Simulation summary

AM05 predicts that V₂Hf₃CN₄ [R3m] has a computed band-gap energy of 0.00 eV.
PET-OMat-S (machine-learned potential) predicts that Zr2TiMoSi8 [P2] has a formation energy from the elements of -0.51 eV atom⁻¹.